Simulation summary

According to DFT (PBE), Li3PS4 (lithium tetrathiophosphate) (space group I-42m) (under biaxial strain of +0.75% in the (110) plane) has a strain normal to the (110) plane of -0.679 %.